Within HSE06 hybrid DFT, NaSb in P21/c is found to have a net spin moment of 0.00 μB per atom.
Within HSE06 hybrid DFT, V$_2$Ba$_3$O$_7$ in I4/mmm is found to have a net spin moment of 0.00 μB per atom.